Compound & Space group & Functional & Result \\
\hline
BaYCuS$_3$ & Cmcm, No. 63 & DFT-r2SCAN & Ba root mean square displacement (1D RMSD) at 0 K 0.041 Å; Y root mean square displacement (1D RMSD) at 0 K 0.039 Å; Cu root mean square displacement (1D RMSD) at 0 K 0.052 Å; S root mean square displacement (1D RMSD) at 0 K 0.051 Å \\
cesium ferrate(VI) (Cs$_2$FeO$_4$) & Pnma, No. 62 & r2SCAN+U & Cs root mean square displacement (1D RMSD) at 0 K 0.048 Å; Fe root mean square displacement (1D RMSD) at 0 K 0.046 Å; O root mean square displacement (1D RMSD) at 0 K 0.076 Å \\
MgMo$_2$O$_2$(PO$_4$)$_2$ & P$\bar{1}$, No. 2 & r2SCAN+U & Mg root mean square displacement (1D RMSD) at 0 K 0.051 Å; Mo root mean square displacement (1D RMSD) at 0 K 0.032 Å; P root mean square displacement (1D RMSD) at 0 K 0.038 Å; O root mean square displacement (1D RMSD) at 0 K 0.057 Å \\
AgSc(CO$_3$)$_2$ & C2/c, No. 15 & DFT-r2SCAN & Ag root mean square displacement (1D RMSD) at 0 K 0.050 Å; Sc root mean square displacement (1D RMSD) at 0 K 0.043 Å; C root mean square displacement (1D RMSD) at 0 K 0.052 Å; O root mean square displacement (1D RMSD) at 0 K 0.065 Å \\
ZnMnGa$_4$S$_8$ & P$\bar{4}$, No. 81 & DFT-r2SCAN & Zn root mean square displacement (1D RMSD) at 0 K 0.048 Å; Mn root mean square displacement (1D RMSD) at 0 K 0.050 Å; Ga root mean square displacement (1D RMSD) at 0 K 0.044 Å; S root mean square displacement (1D RMSD) at 0 K 0.052 Å \\
BaSr$_2$CaSb$_2$O & I4mm, No. 107 & r2SCAN+rVV10 & Ba root mean square displacement (1D RMSD) at 0 K 0.041 Å; Sr root mean square displacement (1D RMSD) at 0 K 0.043 Å; Ca root mean square displacement (1D RMSD) at 0 K 0.060 Å; Sb root mean square displacement (1D RMSD) at 0 K 0.041 Å; O root mean square displacement (1D RMSD) at 0 K 0.062 Å \\
EuCoOS & P63mc & DFT-r2SCAN & Eu root mean square displacement (1D RMSD) at 0 K 0.036 Å; Co root mean square displacement (1D RMSD) at 0 K 0.045 Å; O root mean square displacement (1D RMSD) at 0 K 0.057 Å; S root mean square displacement (1D RMSD) at 0 K 0.050 Å \\
Co$_2$MnSe$_4$ & Fd$\bar{3}$m, No. 227 & DFT-r2SCAN & Co root mean square displacement (1D RMSD) at 0 K 0.038 Å; Mn root mean square displacement (1D RMSD) at 0 K 0.045 Å; Se root mean square displacement (1D RMSD) at 0 K 0.039 Å \\
Ba$_2$Y$_2$O$_5$ & C2/m, No. 12 & DFT-r2SCAN & Ba root mean square displacement (1D RMSD) at 0 K 0.036 Å; Y root mean square displacement (1D RMSD) at 0 K 0.035 Å; O root mean square displacement (1D RMSD) at 0 K 0.061 Å \\
CaMg$_5$S$_6$ & C2/m, No. 12 & DFT-r2SCAN & Ca root mean square displacement (1D RMSD) at 0 K 0.048 Å; Mg root mean square displacement (1D RMSD) at 0 K 0.060 Å; S root mean square displacement (1D RMSD) at 0 K 0.051 Å \\
K$_3$GdAs$_2$S$_8$ & C2/c, No. 15 & r2SCAN+rVV10 & K root mean square displacement (1D RMSD) at 0 K 0.076 Å; Gd root mean square displacement (1D RMSD) at 0 K 0.039 Å; As root mean square displacement (1D RMSD) at 0 K 0.044 Å; S root mean square displacement (1D RMSD) at 0 K 0.061 Å \\
dirubidium disulfide (Rb$_2$S$_2$) & P$\bar{6}$2m, No. 189 & r2SCAN+rVV10 & Rb root mean square displacement (1D RMSD) at 0 K 0.055 Å; S root mean square displacement (1D RMSD) at 0 K 0.065 Å \\
LaAu$_2$Si$_2$ & I4/mmm, No. 139 & DFT-r2SCAN & La root mean square displacement (1D RMSD) at 0 K 0.035 Å; Au root mean square displacement (1D RMSD) at 0 K 0.037 Å; Si root mean square displacement (1D RMSD) at 0 K 0.051 Å \\
Nd2Pt2O7 & Fd-3m & DFT-r2SCAN & Nd root mean square displacement (1D RMSD) at 0 K 0.032 Å; Pt root mean square displacement (1D RMSD) at 0 K 0.024 Å; O root mean square displacement (1D RMSD) at 0 K 0.052 Å \\
Zn$_3$GaAlSe$_6$ & R3, No. 146 & DFT-r2SCAN & Zn root mean square displacement (1D RMSD) at 0 K 0.049 Å; Ga root mean square displacement (1D RMSD) at 0 K 0.044 Å; Al root mean square displacement (1D RMSD) at 0 K 0.052 Å; Se root mean square displacement (1D RMSD) at 0 K 0.043 Å \\
Sr$_3$CaRhO$_6$ & R$\bar{3}$c, No. 167 & DFT-r2SCAN & Sr root mean square displacement (1D RMSD) at 0 K 0.039 Å; Ca root mean square displacement (1D RMSD) at 0 K 0.044 Å; Rh root mean square displacement (1D RMSD) at 0 K 0.030 Å; O root mean square displacement (1D RMSD) at 0 K 0.057 Å \\